First-principles data

When WTi2Si2C5 [R3m] is calculated with MN15-L, the mean density of states in a window of roughly ±0.4 eV centred on EF is 0.256 states/eV per atom.
We ran DFT-r2SCAN on a Nb substitutional on Ta (Nb_Ta) in ZrTaSe2Te2 [P-3m1] (14.3% Nb-doped) (remark: doubtful: the cells may differ in a second way, such as a distortion that only some of them made, so their differences needn't come from the stated change) and found that its mean density of states in a window of roughly ±0.4 eV centred on EF is 0.381 states/eV per atom.
When NbWIr3Co3 [Amm2] is calculated with SOGGA, the mean density of states in a window of roughly ±0.4 eV centred on EF is 0.751 states/eV per atom, the spin polarisation near the Fermi level is -3.15 % and the largest local spin magnetic moment μ_spin is 0.441 μ_B.
We ran r²SCAN+SOC on Au7AgIn2Sb2 [C2/m] and found that its mean density of states in a window of roughly ±0.4 eV centred on EF is 0.379 states/eV per atom.
We ran DFT-r2SCAN on Ti3C2O [C2/m] and found that its mean density of states in a window of roughly ±0.4 eV centred on EF is 0.328 states/eV per atom.
When the ruthenium oxide RuO2 [Pa-3] is calculated with HSEsol, the mean density of states in a window of roughly ±0.4 eV centred on EF is 0.271 states/eV per atom.
When intermetallic Au5Ag4In6 [Cm] is calculated with vdW-DF-C09, the mean density of states in a window of roughly ±0.4 eV centred on EF is 0.351 states/eV per atom.
We ran DFT-r2SCAN on a vanadium substitutional on Mo (4-fold site) in molybdenum ruthenium cobalt silicide MoRuCoSi3 [R3m] (1/6 substitution) and found that its mean density of states in a window of roughly ±0.4 eV centred on EF is 0.339 states/eV per atom.
We ran DFT-HSE06 on the silver nickel telluride AgNiTe2 [R-3m] and found that its mean density of states in a window of roughly ±0.4 eV centred on EF is 0.455 states/eV per atom.
We ran DFT-PBEsol on a neutral missing Sc atom (V_Sc) in intermetallic Sc2Zn2Sn [P4/mbm] (supercell of 30 atoms) and found that its mean density of states in a window of roughly ±0.4 eV centred on EF is 0.627 states/eV per atom.
When a Ti substitutional on Zr (Ti_Zr) in intermetallic Zr2V3Ru [P63/mmc] (1/12 substitution) is calculated with HSEsol, the mean density of states in a window of roughly ±0.4 eV centred on EF is 0.679 states/eV per atom.
When a Pt substitutional on Pd (Pt_Pd) in barium palladium gold boride Ba2Pd6AuB [R-3m] (1/24 substitution) is calculated with DFT-HSE06, the mean density of states in a window of roughly ±0.4 eV centred on EF is 0.198 states/eV per atom.